PBE+D3(BJ) predicts that BiAsF10 in P4/m has a Hill-averaged shear modulus G_H of 13.98 GPa, a Young's modulus E in the Hill approximation of 34.02 GPa, a highest Γ-point phonon frequency of the simulation cell of 741.9 cm^-1 and a ν (Hill average) of 0.217.

MACE-MPA-0 (machine-learned potential) predicts that Pd3Pt2NiSi2Ge in Pm has a Hill-averaged shear modulus G_H of 45.83 GPa, a Young's modulus E in the Hill approximation of 126.4 GPa, a highest Γ-point phonon frequency of the simulation cell of 348.9 cm^-1, a Pd3Pt2NiGe3–Pd3Pt2NiSi3 mixing energy (Pm endmembers as reference) of -11.78 meV atom⁻¹, a ν (Hill average) of 0.379 and a longitudinal acoustic velocity (polycrystalline average) of 4.511 km/s.

SevenNet-l3i5 (machine-learned potential) gives monoclinic Sb4SeS2Te3 in Cm, monoclinic a Hill-averaged shear modulus G_H of 7.37 GPa, a Young's modulus E in the Hill approximation of 18.09 GPa, a highest Γ-point phonon frequency of the simulation cell of 244.2 cm^-1 and a Sb4Se3Te3–Sb4S3Te3 mixing energy (P-1 endmembers as reference) of -1.307 meV atom⁻¹.

MACE-MPA-0+D3(BJ) (machine-learned potential) predicts that CdZn3O4 in Amm2 has a Hill-averaged shear modulus G_H of 23.81 GPa, a Young's modulus E in the Hill approximation of 66.55 GPa, a ν (Hill average) of 0.397, a longitudinal acoustic velocity (polycrystalline average) of 5.000 km/s, a v_t (polycrystal) of 2.063 km/s and a θ_D from the mean sound velocity of 289.6 K.

EAM (force field) gives tetragonal Fe3Co2Al intermetallic in P4/mmm, tetragonal a Hill-averaged shear modulus G_H of 48.52 GPa, a Young's modulus E in the Hill approximation of 127.9 GPa, a stiffness matrix element C11 of 200.8 GPa, a stiffness matrix element C12 of 133.8 GPa, a stiffness matrix element C13 of 117.2 GPa and a stiffness matrix element C33 of 102.2 GPa.

SevenNet-l3i5 (machine-learned potential) gives Mn3Fe2RuAs3 in Amm2 a Hill-averaged shear modulus G_H of 60.16 GPa, a Young's modulus E in the Hill approximation of 161.4 GPa and a highest Γ-point phonon frequency of the simulation cell of 318.4 cm^-1.

SevenNet-l3i5 (machine-learned potential) predicts that rhombohedral gallium scandium aluminum oxide (GaScAl2O6) in R3, rhombohedral has a Hill-averaged shear modulus G_H of 100.1 GPa, a Young's modulus E in the Hill approximation of 257.4 GPa, a stiffness matrix element C11 of 369.7 GPa, a stiffness matrix element C12 of 163.4 GPa, a stiffness matrix element C13 of 108.7 GPa and a stiffness matrix element C33 of 312.2 GPa.

PET-OMAD-S (machine-learned potential) predicts that orthorhombic Li3NbTe2S2 in Cmm2, orthorhombic has a Hill-averaged shear modulus G_H of 4.39 GPa, a Young's modulus E in the Hill approximation of 11.48 GPa, a highest Γ-point phonon frequency of the simulation cell of 462.5 cm^-1, a Li3NbS4–Li3NbTe4 mixing energy (P-43m endmembers as reference) of -9.861 meV atom⁻¹, a ν (Hill average) of 0.308 and a longitudinal acoustic velocity (polycrystalline average) of 2.316 km/s.

DFT-PBEsol predicts that rhombohedral GeSe has a Hill-averaged shear modulus G_H of 34.05 GPa, a Young's modulus E in the Hill approximation of 83.82 GPa, a stiffness matrix element C11 of 119.5 GPa, a stiffness matrix element C12 of 27.21 GPa, a stiffness matrix element C13 of 33.18 GPa and a stiffness matrix element C33 of 61.06 GPa.

PET-OMat-S (machine-learned potential) predicts that monoclinic HfTaZr2Ti4Si8 in Cm, monoclinic has a Hill-averaged shear modulus G_H of 92.49 GPa, a Young's modulus E in the Hill approximation of 229.7 GPa, a highest Γ-point phonon frequency of the simulation cell of 438.7 cm^-1 and a HfZrTi2Si4–TaZrTi2Si4 mixing energy (Pm endmembers as reference) of 1.585 meV atom⁻¹.

SevenNet-0+D3(BJ) (machine-learned potential) predicts that hexagonal WMoS2Se2 in P-6m2, hexagonal has a Hill-averaged shear modulus G_H of 22.36 GPa, a Young's modulus E in the Hill approximation of 59.56 GPa, a stiffness matrix element C11 of 164.2 GPa, a stiffness matrix element C12 of 91.42 GPa, a stiffness matrix element C13 of 20.49 GPa and a stiffness matrix element C33 of 54.10 GPa.

PET-OMAD-S (machine-learned potential) gives TaNb4VN6 in Amm2 a Hill-averaged shear modulus G_H of 174.4 GPa, a Young's modulus E in the Hill approximation of 438.2 GPa, a highest Γ-point phonon frequency of the simulation cell of 681.0 cm^-1, a TaNb5N6–TaV5N6 mixing energy (P-62m endmembers as reference) of 18.62 meV atom⁻¹, a ν (Hill average) of 0.256 and a longitudinal acoustic velocity (polycrystalline average) of 7.524 km/s.

EAM (force field) predicts that cubic Pt3Au intermetallic in Pm-3m, cubic has a Hill-averaged shear modulus G_H of 47.35 GPa, a Young's modulus E in the Hill approximation of 130.2 GPa, an alloy formation energy referenced to the Fm-3m phases of gold and platinum of 65.53 meV atom⁻¹, a ν (Hill average) of 0.375, a longitudinal acoustic velocity (polycrystalline average) of 3.429 km/s and a v_t (polycrystal) of 1.534 km/s.

EAM (force field) gives trigonal Al2FeCo3 intermetallic in P-3m1, trigonal a Hill-averaged shear modulus G_H of 58.13 GPa, a Young's modulus E in the Hill approximation of 155.7 GPa, a highest Γ-point phonon frequency of the simulation cell of 351.7 cm^-1 and a FeCo–AlCo mixing energy (Pm-3m endmembers as reference) of -78.84 meV atom⁻¹.

PET-OMat-S (machine-learned potential) predicts that tetragonal Pb2Sn2Te3Se in I4/mmm, tetragonal has a Hill-averaged shear modulus G_H of 19.59 GPa, a Young's modulus E in the Hill approximation of 50.61 GPa, a highest Γ-point phonon frequency of the simulation cell of 115.8 cm^-1, a ν (Hill average) of 0.292, a longitudinal acoustic velocity (polycrystalline average) of 3.088 km/s and a v_t (polycrystal) of 1.674 km/s.

EAM (force field) predicts that L12 Ag3Au in Pm-3m, cubic has a Hill-averaged shear modulus G_H of 34.33 GPa, a Young's modulus E in the Hill approximation of 93.51 GPa, a highest Γ-point phonon frequency of the simulation cell of 171.9 cm^-1, an alloy formation energy referenced to the Fm-3m phases of silver and gold of 10.36 meV atom⁻¹, a ν (Hill average) of 0.362 and a longitudinal acoustic velocity (polycrystalline average) of 3.514 km/s.

PET-OMAD-S (machine-learned potential) gives MgPb4SnSe2S4 in Pm a Hill-averaged shear modulus G_H of 25.34 GPa, a Young's modulus E in the Hill approximation of 65.52 GPa, a highest Γ-point phonon frequency of the simulation cell of 228.7 cm^-1 and a MgPb4SnS6–MgPb4SnSe6 mixing energy (P2/m endmembers as reference) of 5.162 meV atom⁻¹.

SevenNet-l3i5 (machine-learned potential) gives trigonal CoCu intermetallic in P-3m1, trigonal a Hill-averaged shear modulus G_H of 54.36 GPa, a Young's modulus E in the Hill approximation of 149.6 GPa, a stiffness matrix element C11 of 274.0 GPa, a stiffness matrix element C12 of 183.2 GPa, a stiffness matrix element C13 of 139.1 GPa and a stiffness matrix element C33 of 334.2 GPa.

MACE-MPA-0 (machine-learned potential) predicts that Na4SeSO8 in F222 has a Hill-averaged shear modulus G_H of 20.18 GPa, a Young's modulus E in the Hill approximation of 51.50 GPa, a highest Γ-point phonon frequency of the simulation cell of 1017 cm^-1, a Na2SeO4–Na2SO4 mixing energy (Fddd endmembers as reference) of 6.323 meV atom⁻¹, a ν (Hill average) of 0.276 and a longitudinal acoustic velocity (polycrystalline average) of 4.831 km/s.

PET-MAD-S 1.6 (machine-learned potential) gives Li4Mg8GaAg3 in Pm-3m a Hill-averaged shear modulus G_H of 31.56 GPa, a Young's modulus E in the Hill approximation of 77.11 GPa, a highest Γ-point phonon frequency of the simulation cell of 365.4 cm^-1, a LiMg2Ag–LiMg2Ga mixing energy (Fm-3m endmembers as reference) of -9.727 meV atom⁻¹, a ν (Hill average) of 0.222 and a longitudinal acoustic velocity (polycrystalline average) of 4.993 km/s.

PET-OMat-S+D3(BJ) (machine-learned potential) predicts that PbSnI4 in R-3m has a Hill-averaged shear modulus G_H of 6.26 GPa, a Young's modulus E in the Hill approximation of 16.22 GPa, a stiffness matrix element C11 of 24.37 GPa, a stiffness matrix element C12 of 9.91 GPa, a stiffness matrix element C13 of 8.38 GPa and a stiffness matrix element C33 of 17.97 GPa.

PET-MAD-S 1.6 (machine-learned potential) predicts that Hf5ZrN4 in Pm has a Hill-averaged shear modulus G_H of 115.5 GPa, a Young's modulus E in the Hill approximation of 286.0 GPa, a highest Γ-point phonon frequency of the simulation cell of 528.1 cm^-1, a Hf3N2–Zr3N2 mixing energy (R-3m endmembers as reference) of 0.703 meV atom⁻¹, a ν (Hill average) of 0.238 and a longitudinal acoustic velocity (polycrystalline average) of 5.211 km/s.

PET-OMAD-S+D3(BJ) (machine-learned potential) predicts that monoclinic AgAlSSe in Cc, monoclinic has a Hill-averaged shear modulus G_H of 13.03 GPa, a Young's modulus E in the Hill approximation of 36.32 GPa, a ν (Hill average) of 0.394, a longitudinal acoustic velocity (polycrystalline average) of 3.961 km/s, a v_t (polycrystal) of 1.656 km/s and a θ_D from the mean sound velocity of 200.6 K.

SevenNet-0 (machine-learned potential) gives InAlO3 in Imma a Hill-averaged shear modulus G_H of 87.50 GPa and a Young's modulus E in the Hill approximation of 225.4 GPa.